Simulation summary

Formula  Symmetry  Method  Result
CsAlSi3O8  P-1, No. 2  r²SCAN  5p-projected electron count per Cs site in the occupied bands 5.9; occupied Cs 5p band center relative to the valence band maximum -5.56 eV; 3p-projected electron count per Al site in the occupied bands 0.7; occupied Al 3p band center relative to the valence band maximum -3.40 eV; 3p-projected electron count per Si site in the occupied bands 0.9; occupied Si 3p band center relative to the valence band maximum -4.52 eV
PtBe  Pm-3m, No. 221  r²SCAN  5d-projected electron count per Pt site in the occupied bands 8.9; centre of gravity of the occupied Pt 5d states with respect to the Fermi energy -4.84 eV
SrAg3F6  Cmmm, No. 65  r²SCAN  4d-projected electron count per Ag site in the occupied bands 9.7; occupied Ag 4d band center relative to the valence band maximum -1.84 eV; 2p-projected electron count per F site in the occupied bands 5.7; occupied F 2p band center relative to the valence band maximum -3.93 eV
Rh4Cu2B3  Amm2, No. 38  r²SCAN  4d-projected electron count per Rh site in the occupied bands 8.2; centre of gravity of the occupied Rh 4d states with respect to the Fermi energy -3.38 eV; 3d-projected electron count per Cu site in the occupied bands 9.8; centre of gravity of the occupied Cu 3d states with respect to the Fermi energy -2.65 eV; 2p-projected electron count per B site in the occupied bands 2.3; centre of gravity of the occupied B 2p states with respect to the Fermi energy -4.65 eV
GdPaRu2  P4/mmm, No. 123  r²SCAN  5d-projected electron count per Gd site in the occupied bands 2.0; centre of gravity of the occupied Gd 5d states with respect to the Fermi energy -2.22 eV; 4f-projected electron count per Gd site in the occupied bands 7.0; centre of gravity of the occupied Gd 4f states with respect to the Fermi energy -5.26 eV; 6d-projected electron count per Pa site in the occupied bands 3.0; centre of gravity of the occupied Pa 6d states with respect to the Fermi energy -3.29 eV
HfTa3Ni2  Fmm2, No. 42  r²SCAN  5d-projected electron count per Hf site in the occupied bands 3.2; centre of gravity of the occupied Hf 5d states with respect to the Fermi energy -2.24 eV; 5d-projected electron count per Ta site in the occupied bands 4.0; centre of gravity of the occupied Ta 5d states with respect to the Fermi energy -2.09 eV; 3d-projected electron count per Ni site in the occupied bands 8.7; centre of gravity of the occupied Ni 3d states with respect to the Fermi energy -2.76 eV
Ba3Ag4Al4  I-43m, No. 217  r²SCAN  5p-projected electron count per Ba site in the occupied bands 6.0; centre of gravity of the occupied Ba 5p states with respect to the Fermi energy -14.07 eV; 4d-projected electron count per Ag site in the occupied bands 9.8; centre of gravity of the occupied Ag 4d states with respect to the Fermi energy -5.32 eV; 3p-projected electron count per Al site in the occupied bands 2.8; centre of gravity of the occupied Al 3p states with respect to the Fermi energy -2.52 eV
Gd(TeO3)F  P21/m  r²SCAN  5d-projected electron count per Gd site in the occupied bands 1.1; occupied Gd 5d band center relative to the valence band maximum -3.30 eV; 4f-projected electron count per Gd site in the occupied bands 7.1; occupied Gd 4f band center relative to the valence band maximum -2.39 eV; 5s-projected electron count per Te site in the occupied bands 1.3; occupied Te 5s band center relative to the valence band maximum -7.87 eV
NiPtGe2  Pmc2_1, No. 26  r²SCAN  3d-projected electron count per Ni site in the occupied bands 8.9; centre of gravity of the occupied Ni 3d states with respect to the Fermi energy -2.57 eV; 5d-projected electron count per Pt site in the occupied bands 8.9; centre of gravity of the occupied Pt 5d states with respect to the Fermi energy -4.34 eV; 4s-projected electron count per Ge site in the occupied bands 1.5; centre of gravity of the occupied Ge 4s states with respect to the Fermi energy -9.32 eV
Ru2GaB2  I4/mmm, No. 139  r²SCAN  2p-projected electron count per B site in the occupied bands 2.2; centre of gravity of the occupied B 2p states with respect to the Fermi energy -4.37 eV
La3SnAs  Pnma, No. 62  r2SCAN+rVV10  5d-projected electron count per La site in the occupied bands 2.1; centre of gravity of the occupied La 5d states with respect to the Fermi energy -1.75 eV; 4f-projected electron count per La site in the occupied bands 0.1; centre of gravity of the occupied La 4f states with respect to the Fermi energy -1.50 eV; 5s-projected electron count per Sn site in the occupied bands 1.4; centre of gravity of the occupied Sn 5s states with respect to the Fermi energy -6.84 eV
Rb2PtAuO4  Amm2  r²SCAN  2p-projected electron count per O site in the occupied bands 5.0; occupied O 2p band center relative to the valence band maximum -3.48 eV
La2Pd5Cu2  P4/mmm, No. 123  r²SCAN  5d-projected electron count per La site in the occupied bands 2.1; centre of gravity of the occupied La 5d states with respect to the Fermi energy -3.09 eV; 4f-projected electron count per La site in the occupied bands 0.2; centre of gravity of the occupied La 4f states with respect to the Fermi energy -2.53 eV; 4d-projected electron count per Pd site in the occupied bands 9.3; centre of gravity of the occupied Pd 4d states with respect to the Fermi energy -3.06 eV
Nb4GaC2Sb  P-6m2, No. 187  r²SCAN  4d-projected electron count per Nb site in the occupied bands 4.1; centre of gravity of the occupied Nb 4d states with respect to the Fermi energy -3.30 eV; 4s-projected electron count per Ga site in the occupied bands 1.1; centre of gravity of the occupied Ga 4s states with respect to the Fermi energy -6.41 eV; 4p-projected electron count per Ga site in the occupied bands 2.1; centre of gravity of the occupied Ga 4p states with respect to the Fermi energy -2.73 eV
BaNiZn11  C2/m, No. 12  r²SCAN  5p-projected electron count per Ba site in the occupied bands 6.0; centre of gravity of the occupied Ba 5p states with respect to the Fermi energy -13.13 eV; 3d-projected electron count per Ni site in the occupied bands 9.1; centre of gravity of the occupied Ni 3d states with respect to the Fermi energy -1.72 eV; 3d-projected electron count per Zn site in the occupied bands 10; centre of gravity of the occupied Zn 3d states with respect to the Fermi energy -7.59 eV
C2H3MnN9O  P21/c  r2SCAN+rVV10  3d-projected electron count per Mn site in the occupied bands 5.2; occupied Mn 3d band center relative to the valence band maximum -1.78 eV; 2p-projected electron count per C site in the occupied bands 1.8; occupied C 2p band center relative to the valence band maximum -6.51 eV; 2p-projected electron count per O site in the occupied bands 5.1; occupied O 2p band center relative to the valence band maximum -4.99 eV